DFT results

With MACE-MPA-0 (machine-learned potential), we obtain for Hf2Ge (I4/mcm) (+3% [110] uniaxial strain) a ΔE vs. the undeformed cell of 10.85 meV atom⁻¹ and a uniaxial tensile stress (negative in compression) of 5.927 GPa.

With DFT (PBEsol), we obtain for MgZrRuRh (P4/nmm) (remark: doubtful) a total-energy difference E − E(ordered F-43m) of 5.603 meV atom⁻¹.

With DFT (PBEsol), we obtain for Ag2CdGeO3Se (Cm) an electronic density of states near the Fermi level (within about 0.2 eV) of 0.068 states/eV per atom, a GH of 10.39 GPa, a VRH-averaged elastic modulus E of 29.83 GPa, a Poisson's ratio (Voigt–Reuss–Hill average) of 0.435, an isotropic aggregate VP of 3.688 km s⁻¹ and a polycrystalline shear wave velocity of 1.247 km s⁻¹.

Calculations on ScMg2O4 (I4/mmm) with RPA@r2SCAN yield a ΔEf of -2.4 eV/atom.

With r2SCAN-L, we obtain for TaBi2NaO6 (R3) (R3 ordering, 29% unlike pairs) (remark: doubtful: it includes the strain energy of another functional's geometry) an energy per atom referenced to the R3-ordered phase with 100% unlike pairs of 37.78 meV atom⁻¹.

With rev-vdW-DF2, we obtain for AlAgCo2 (P4/mmm) a computed energy band gap of 0.0 eV.

Calculations on Te2O2SeS (Pm) (+2% (001) biaxial strain) with TASK yield a direction-averaged hole mass mh (harmonic mean) of 0.960 m_0 and a median optical transition energy of 5.031 eV.

Calculations on C4H12Br6O4Ta2 (P-1) (at 1.5 gigapascals) with HSE12+SOC yield a computed smallest direct gap of 3.917 eV.

With r2SCAN meta-GGA, we obtain for KBrF6 (potassium hexafluorobromate(V)) (R-3m) a GH of 10.38 GPa, a VRH-averaged elastic modulus E of 27.08 GPa, a second-order elastic constant C11 of 40.34 GPa, a second-order elastic constant C12 of 20.28 GPa and a second-order elastic constant C13 of 9.77 GPa.

With HSE06@PBE, we obtain for a sheet of Sn3S4Se2 an E_vac − E_CBM of 4.9 eV.

With r2SCAN+D3(BJ), we obtain for Bi2Mg3S2Cl8 (C2/m) (remark: doubtful) a direction-averaged hole mass mh (harmonic mean) of 2.506 m_0.

With HSE06+D3, we obtain for BiOF (bismuthyl fluoride) (R-3m) (+3% [1-100]/[0001] shear strain) (remark: doubtful) a direction-averaged hole mass mh (harmonic mean) of 1.633 m_0.

Calculations on MnTiF6 (P-1) (-3% biaxial strain in the (010) plane) with HSE12s (remark: doubtful) yield a me* of 6.90 m_0.

With PET-OMat-S (machine-learned potential), we obtain for VCrRbCl6 (P-31c) a polycrystalline shear wave velocity of 1.866 km s⁻¹ and a Debye characteristic temperature from elastic data of 202.6 K.

Calculations on BiScCd2O6 (R3) with SevenNet-0 (machine-learned potential) yield an incompressibility of 132 GPa.

Calculations on CaBi2ZrO6 (R3) with DFT-LDA (remark: doubtful) yield a direction-averaged hole mass mh (harmonic mean) of 2.567 m_0.

With GLLB-SC, we obtain for GeH3Cl (monochlorogermane) (Cmc2_1) (at 2 gigapascals) (remark: doubtful) a direction-averaged hole mass mh (harmonic mean) of 1.258 m_0.

With rVV10, we obtain for C28H14O6 (P2_1/c) a computed smallest direct gap of 0.416 eV.

Calculations on C10H14N4NiO10 (P-1) (at 2 gigapascals) with vdW-DF-cx yield a largest atomic spin magnetic moment of 1.548 Bohr magnetons.

With MACE-MPA-0 (machine-learned potential), we obtain for WTa4 (C2/m) an atomic volume of 18 Å³ per atom.

With DFT (PBEsol), we obtain for CoSr2SbO6 (I4/m) (remark: not the ground state) a mass density of 6.178 g/cm3, an average nearest-neighbor distance of 2.096 Å, a unit-cell edge length a of 5.524 Å, a c-axis length of 7.960 Å and a mean distance between the antimony site and the 6 closest atoms of 1.990 Å.

With r2SCAN meta-GGA, we obtain for TbNaSe2 (R-3m) a magnetic moment per atom of 1.5 Bohr magnetons per atom.

Calculations on RhBa4P (C2/m) (-0.8% (001) biaxial strain) with MACE-MPA-0 (machine-learned potential) yield an atomic volume of 47 Å³ per atom.

With r2SCAN meta-GGA, we obtain for ZrAuP2 (P4/nmm) an electronic density of states near the Fermi level (within about 0.2 eV) of 0.358 states/eV per atom.

With HSE06 hybrid DFT, we obtain for AuPrO3 (R-3c) a largest atomic spin magnetic moment of 1.889 Bohr magnetons.

Calculations on Sn2Pt5Ag5 (Pmmm) with SevenNet-0 (machine-learned potential) yield an incompressibility of 120 GPa.

With HSE06 hybrid DFT, we obtain for InCuCo (I4mm) (at 4 gigapascals) a computed energy band gap of 0.0 eV.

Calculations on ScHf3Sb2 (P-4m2) with GAM yield an atomic volume of 22 Å³ per atom.

With MACE-MPA-0 (machine-learned potential), we obtain for Pb3SnO (Pm-3m) a ΔEf of -0.4 eV/atom.

With r2SCAN meta-GGA, we obtain for TiNbSn2As2 (P4mm) (+1.5% biaxial strain in the (001) plane) an atomic volume of 20 Å³ per atom.

Calculations on YSi3 (I4/mmm) with DFT (PBEsol) yield a second-order elastic constant C33 of 181.4 GPa, a second-order elastic constant C44 of 63.75 GPa, a Poisson's ratio (Voigt–Reuss–Hill average) of 0.258, an isotropic aggregate VP of 6.424 km s⁻¹, a polycrystalline shear wave velocity of 3.666 km s⁻¹ and a Debye characteristic temperature from elastic data of 470.5 K.

Calculations on ZrTaCN (R-3m) with r2SCAN meta-GGA yield an electronic density of states near the Fermi level (within about 0.2 eV) of 0.280 states/eV per atom.